DFT results

PBE0-D3(BJ) gives gaseous VBr2 a coordination bond length V-Br, central atom to ligand of 2.338 Å, a q_IAO of the central V of 1.00 e and a QTAIM charge on the central V of 1.27 e.

ωB97X-D3(BJ) predicts that gaseous VBr4 (name: vanadium tetrabromide) has a vanadium–bromine distance (centre to ligand) of 2.260 Å, a θ_min(Br–V–Br) of 108 deg and a maximum Br-V-Br angle of 110 deg.